First-principles data

Within DFT-r2SCAN, B4Al2PSb5 (P3m1) is found to have an E_form of 0.2 eV/atom.

Within DFT-HSE06, Ga2GeS (R-3m) is found to have an E_form of -0.1 eV/atom.

Within DFT-PBEsol, Cs2Na2HgP2 (R-3m) is found to have an E_form of -0.3 eV/atom.

Within MS-PBEl, L12 AuNi3 is found to have an E_form of 0.1 eV/atom.

Within DFT (LDA), KSnP (R3m) is found to have an E_form of -0.4 eV/atom.

CuVO3 (Cmcm) was studied in DFT-r2SCAN, where its E_form equals -1.8 eV/atom.

Within DFT (LDA), MgCu5 (P-62m) is found to have an E_form of 0.0 eV/atom.

Fr6H2BrCl3 (Cm) was studied in PET-MAD-S 1.6+D3(BJ) (machine-learned potential), where its E_form equals -1.5 eV/atom.

Within DFT-PBEsol, Zn4Sn3GeN8 (P1) is found to have an E_form of -0.1 eV/atom.

Within r2SCAN+D3(BJ)-ATM, Li5TaO5 (C2/m) is found to have an E_form of -2.6 eV/atom.

Hg2MgZn3S6 (Cm) was studied in DFT (LDA) (remark: doubtful: it includes the strain energy of another functional's geometry), where its E_form equals -0.8 eV/atom.

Within MACE-MPA-0 (machine-learned potential), LiInO2 (I-42d) is found to have an E_form of -1.8 eV/atom.

MgYAuGa (F-43m) was studied in DFT (LDA), where its E_form equals -0.7 eV/atom.

LaLi5F8 (I-4m2) was studied in r2SCAN+SOC, where its E_form equals -3.4 eV/atom.

Within DFT-HSE06, In4Ga2P3Bi3 (Pmm2) is found to have an E_form of -0.1 eV/atom.

Within DFT-HSE06, Ga5NAs4 (I-4m2) is found to have an E_form of -0.3 eV/atom.